M-Nb2O5 (I4/mmm) (-2% uniaxial strain along [110]) was studied in PBEsol, where its average electron effective mass equals 0.49 m_0. In experiments on unstrained Nb2O5 (phase not stated), the electron mass is 3 m_e (density-of-states).

sodium calcium iridium hydride (NaCaIrH6) (P4/nmm, no. 129) (under biaxial strain of +0.8% in the (001) plane) was studied in r2SCAN, where its average electron effective mass equals 0.54 m_0.

MoS3 (Pnma) (-1.2% biaxial strain in the (001) plane) was studied in r²SCAN+rVV10, where its average electron effective mass equals 1.18 m_0.

Within r2SCAN, potassium tantalum niobium oxide (K2TaNbO6) (Cm, no. 8) (uniaxial strain ε = +2% along [001]) (remark: doubtful) is found to have an average electron effective mass of 0.62 m_0.

gamma-glycine (C2H5NO2) (P31) was studied in r²SCAN+D3(BJ), where its average electron effective mass equals 2.12 m_0.

Mg3P2O8 (Cmce, no. 64) (under biaxial strain of +1% in the (001) plane) was studied in r2SCAN, where its average electron effective mass equals 0.44 m_0.

Lu2Pt2O7 (Fd-3m) (-1.2% biaxial strain in the (111) plane) was studied in r2SCAN, where its average electron effective mass equals 1.14 m_0.

Within PBEsol, BiNbO4 (P-1) (+1% biaxial strain in the (010) plane) is found to have an average electron effective mass of 1.02 m_0.